Calculated properties

When tetragonal AgCdAsS4 [I-4, #82] is calculated with BEEF-vdW, the heat of formation is -0.25 eV atom⁻¹. We ran r2SCAN on orthorhombic ordered Ga0.8Al0.2N [Imm2, #44] and found that its heat of formation is -0.84 eV atom⁻¹.